Simulation summary

a slab of Pca2_1 Hf0.5Zr0.5O2(001) in contact on both sides with the Si face of short-circuited CoSi2(001) electrodes (8 cation planes thick, ordered alloy, fluorite-type CoSi2 strained to fit the film, abrupt single-domain model, polarization counted from cubic fluorite, with 1/2 N added for each outermost cation at its top interface, polarized away from the top interface, at the interface that the polarization points away from) was studied in r²SCAN+rVV10 (remark: not checked against measurements; the electrode is strained by up to 5.1%), where its N_contacts/A for O(film)–Si(electrode) equals 7.6 per nm², its min. contact length (film O to electrode Si) equals 1.68 Å, its average O(film)–Si(electrode) bond length equals 1.69 Å, its N_contacts/A for N(film)–Si(electrode) equals 11.4 per nm², its min. contact length (film N to electrode Si) equals 1.81 Å and its average N(film)–Si(electrode) bond length equals 1.86 Å.